Simulation summary

According to r²SCAN, spinel germanium(IV) nitride has a density of 6.56 g/cm3, an energy relative to competing phases of 108 meV per atom and a cohesive energy (E_coh) of 4.46 eV atom⁻¹. Experimentally, it has a density of 6.57 g/cm³ (γ, spinel).
At the r2SCAN+rVV10 level, Al1 Cd4 P1 Te4 [P3] shows a density of 5.39 g/cm3, an energy relative to competing phases of 56 meV per atom and a cohesive energy (E_coh) of 2.77 eV atom⁻¹.
At the r2SCAN+U level, BaCeCl5 [C2/c] shows a density of 3.94 g/cm3 and an energy relative to competing phases of 3 meV per atom.
According to r2SCAN+U, La2 O5 V1 [P2₁/c] has a density of 5.51 g/cm3 and an energy relative to competing phases of 29 meV per atom.
At the r²SCAN level, Co1 Sn1 Th1 [P4/nmm] shows a density of 9.70 g/cm3, an energy relative to competing phases of -13 meV per atom, a cohesive energy (E_coh) of 5.09 eV atom⁻¹ and a density of states at the Fermi level of 0.45 per eV per atom.
At the r²SCAN level, Lu1 Os1 Pd1 [P1̄] shows a density of 14.70 g/cm3, an energy relative to competing phases of 89 meV per atom, a cohesive energy (E_coh) of 6.11 eV atom⁻¹ and a density of states at the Fermi level of 0.55 per eV per atom.
At the r²SCAN level, Fe1 Sc1 [R3̄m] shows a density of 4.93 g/cm3, an energy relative to competing phases of 42 meV per atom, a cohesive energy (E_coh) of 4.43 eV atom⁻¹ and a density of states at the Fermi level of 0.94 per eV per atom.
According to r2SCAN+U, LiBa2Ti5O13 [Cm] has a density of 4.44 g/cm3 and an energy relative to competing phases of 85 meV per atom.
According to r²SCAN, Co1 Pd1 Sr1 [P2₁/m] has a density of 6.49 g/cm3, an energy relative to competing phases of 62 meV per atom, a cohesive energy (E_coh) of 3.88 eV atom⁻¹ and a density of states at the Fermi level of 0.49 per eV per atom.
According to r²SCAN, CuAlO2 [Pna21] has a density of 4.63 g/cm3 and a cohesive energy (E_coh) of 5.38 eV atom⁻¹. As measured, CuAlO2 (rhombohedral, R-3m) has a density of 5.104 g/cm³ (X-ray).
At the r²SCAN level, Fe1 Ga2 Li1 [Fm3̄m] shows a density of 6.27 g/cm3, an energy relative to competing phases of 119 meV per atom, a cohesive energy (E_coh) of 3.13 eV atom⁻¹ and a density of states at the Fermi level of 0.38 per eV per atom.
According to r²SCAN, iron trigallide (FeGa₃) [P6₃/mmc] has a density of 7.51 g/cm3, an energy relative to competing phases of 147 meV per atom, a cohesive energy (E_coh) of 3.25 eV atom⁻¹ and a density of states at the Fermi level of 0.30 per eV per atom.